Computed values

Calculations on Ag4Ir3Re(SO4)8 (P-1) with r²SCAN yield a mass density of 5.36 g cm⁻³, an energy relative to competing phases of 45 meV atom⁻¹ and a cohesive energy per atom of 4.32 eV/atom.
With r²SCAN, we obtain for RhTi15S32 (R3m) a mass density of 3.27 g cm⁻³, an energy relative to competing phases of 31 meV atom⁻¹, a cohesive energy per atom of 4.96 eV/atom and a total DOS at the Fermi energy of 0.18 per eV per atom.
Calculations on Sc10C3Bi4 (I4/mmm) with r²SCAN yield a mass density of 6.40 g cm⁻³, an energy relative to competing phases of 0 meV atom⁻¹, a cohesive energy per atom of 5.04 eV/atom and a total DOS at the Fermi energy of 0.69 per eV per atom.
With r²SCAN, we obtain for Rb6PdSn2 (R-3m) a mass density of 3.55 g cm⁻³, a cohesive energy per atom of 1.81 eV/atom and a total DOS at the Fermi energy of 0.35 per eV per atom.
Calculations on Tm7ScTa8C16 (P-1) with r²SCAN yield a mass density of 11.81 g cm⁻³, an energy relative to competing phases of 5 meV atom⁻¹ and a total DOS at the Fermi energy of 0.14 per eV per atom.
With r²SCAN, we obtain for NaCa3RuO6 (R-3c) a mass density of 4.15 g cm⁻³, an energy relative to competing phases of -27 meV atom⁻¹ and a cohesive energy per atom of 5.25 eV/atom.
With r²SCAN, we obtain for Mg6Ni16Si7 (Fm-3m) a mass density of 6.06 g cm⁻³, an energy relative to competing phases of -59 meV atom⁻¹, a cohesive energy per atom of 4.57 eV/atom and a total DOS at the Fermi energy of 0.58 per eV per atom.
With r²SCAN, we obtain for MgPtSi (Pnma) a mass density of 8.56 g cm⁻³, an energy relative to competing phases of 2 meV atom⁻¹, a cohesive energy per atom of 4.79 eV/atom and a total DOS at the Fermi energy of 0.27 per eV per atom.
With r2SCAN+rVV10, we obtain for Sr2PaO4 (Pbam) a mass density of 6.82 g cm⁻³, an energy relative to competing phases of -8 meV atom⁻¹ and a cohesive energy per atom of 6.60 eV/atom.
With r²SCAN, we obtain for Zr7GeV16O56 (R-3) a mass density of 2.97 g cm⁻³, an energy relative to competing phases of 4 meV atom⁻¹ and a cohesive energy per atom of 6.28 eV/atom.
Calculations on LaPr3Co8As8 (P4/mmm) with r²SCAN yield a mass density of 8.02 g cm⁻³, an energy relative to competing phases of 62 meV atom⁻¹ and a total DOS at the Fermi energy of 0.42 per eV per atom.
With r²SCAN, we obtain for Ca3Cu4 (Cmcm) a mass density of 4.25 g cm⁻³, an energy relative to competing phases of 9 meV atom⁻¹, a cohesive energy per atom of 3.22 eV/atom and a total DOS at the Fermi energy of 0.54 per eV per atom.
With r²SCAN, we obtain for KSbS2 (C2/c) a mass density of 3.13 g cm⁻³, an energy relative to competing phases of -30 meV atom⁻¹ and a cohesive energy per atom of 3.20 eV/atom. In the lab, it shows a density of 3.26 g/cm³ (monoclinic, X-ray density).
Calculations on V5B6 (Cmmm) (non-spin-polarized) with r²SCAN yield a mass density of 5.59 g cm⁻³, a cohesive energy per atom of 6.39 eV/atom and a total DOS at the Fermi energy of 0.342 per eV per atom.
Calculations on CdP2 (Pna21) with r2SCAN+rVV10 yield a mass density of 4.19 g cm⁻³, an energy relative to competing phases of -29 meV atom⁻¹ and a cohesive energy per atom of 2.99 eV/atom. As measured, it has a density of 4.18 g/cm³ (α, single crystal, X-ray).
Calculations on HfZr2C2 (Fddd) with r²SCAN yield a mass density of 8.27 g cm⁻³, an energy relative to competing phases of 3 meV atom⁻¹, a cohesive energy per atom of 7.50 eV/atom and a total DOS at the Fermi energy of 0.30 per eV per atom.